Formula, Symmetry, System, Theory, Remark, Result
TiPtCoCu, Pmmm, -, mBEEF, -, calculated band gap 0.00 eV
SnAlSb, P-3m1, on the lattice of AlGeSb, r2SCAN+rVV10, -, calculated band gap 0.42 eV
S, P3221, -, rev-vdW-DF2, doubtful: it relaxed to a cell whose proportions differ from the given one's by over 8%, mean electron effective mass 0.59 m_e
Fe2CoPdNi4, P4/mmm, -, PBEsol, -, elastic constant C44 141.8 GPa; Poisson's ratio (Hill average) 0.298; longitudinal speed of sound in a polycrystal 6.099 km/s; transverse speed of sound in a polycrystal 3.273 km/s; elastic Debye temperature 486.2 K
V5RuGe2, P-4m2, -1.6% uniaxial strain along [100], HSE06, -, volume 12.9 Å³/atom
VMnSe3, P21/m, +0.75% biaxial strain in the (001) plane, rVV10, -, calculated band gap 0.00 eV
Mn2SeTe, P3m1, on the lattice of Cd2SeTe, r2SCAN, -, net magnetic moment 2.50 μB/atom
Zn4SSe2Te, Pmm2, -, Stillinger-Weber (force field), -, bulk modulus 83 GPa
Hg4Se3S, Cc, -, r2SCAN+D4, doubtful: it includes the strain energy of another functional's geometry, energy relative to the Pm order -0.060 meV/atom
Al4CuCo3, P2/m, +3.6% uniaxial strain along [001], mBEEF, -, volume 12.0 Å³/atom
Ag3Ta2, I4/mmm, -, OFR2, -, formation energy 0.30 eV/atom
CoUP2, I4/mmm, -, PET-OMat-S (machine-learned potential), -, formation energy -0.84 eV/atom